First-principles data

Task: estimate the hybrid DFT (HSE06) result for hexagonal zinc metatitanate (under uniaxial strain of +0.5% in the [0001] direction).
Answer: lattice parameter along the a axis 5.068 angstrom, cell length c 14.00 angstrom, ρ 5.158 g/cm3, mean NN distance 1.900 angstrom, minimum distance from O to its nearest neighbors 1.867 angstrom and distance from oxygen to the furthest atom in its first coordination sphere 2.249 angstrom
Measurements on unstrained ZnTiO3 (R-3) find a density of 5.16 g/cm³. Measurements on unstrained ZnTiO3 (ilmenite, R-3) find a = 5.079, c = 13.927 Å.